First-principles data

Crystal & Symmetry & System & Theory & Result \\
\hline
Cs$_{10}$Ni$_{2}$O$_{4}$Te$_{3}$ & Pmmm, No. 47 & - & DFT (PBE) & highest magnetic moment on any atom 1.23 Bohr magnetons; magnetic polarization J 0.00 T; energetic preference for ferromagnetism over the lowest-lying alternative ordering -2 meV per magnetic atom \\
lutetium oxide bromide & Pnma, No. 62 & - & r²SCAN+rVV10 & mass density 7.97 g/cc; energy relative to the most stable decomposition products 229 meV/atom; E$_{coh}$ 5.94 eV per atom \\
K$_{3}$AlTe$_{3}$ & P2$_{1}$/c, No. 14 & - & r²SCAN+rVV10 & magnetic moment per atom 0.00 Bohr magnetons per atom \\
Ag2TiBr2F4 & I4/mmm & no spin & r²SCAN+rVV10 & mass density 4.84 g/cc; E$_{coh}$ 4.14 eV per atom; DOS at the Fermi level 0.21 per eV per atom \\